DFT results

1. wurtzite GaN, S–vacancy defect pair (SN–VGa), charge +1, spin 3/2, about C3v symmetry, nucleus: Ga with 3 N at 1.92 to 1.93 Å and 1 S at 2.29 Å, 3.32 Å from the atom with the most spin, mean of 3 alike: PBEsol on HSE06 geometries (remark: the ground state is unsure; the isotropic part lacks core polarization) Fermi contact term for ⁶⁹Ga -1.95 MHz, dipolar hyperfine coupling T(⁶⁹Ga) (A∥ = A_iso + 2T) 1.28 MHz
2. monoclinic Ga2O3, Li atom occupying a Ga lattice site (LiGa), charge -1, spin 1/2, on the Ga site with 4 O at a mean 1.84 Å, about Cs symmetry, nucleus: Ga with 4 O at 1.78 to 1.88 Å, 3.48 Å from the atom with the most spin, mean of 2 alike: DD-PBE0 on HSE06 geometries (remark: the isotropic part lacks core polarization) Fermi contact term for ⁶⁹Ga -2.79 MHz, dipolar hyperfine coupling T(⁶⁹Ga) (A∥ = A_iso + 2T) 0.38 MHz